{"compound": "As substituting for Si at the Σ5 (310)[001] symmetric tilt grain boundary in diamond-cubic Si", "system": "substituting on the most compressed Si site, charge 0, one solute atom per 0.94 nm²", "method": "r2SCAN", "remark": "not checked against measurements; a carrier is delocalized, so it depends on the cell's size", "segregation energy from substitutional solution in bulk silicon (negative when the solute is bound) [eV]": -0.08}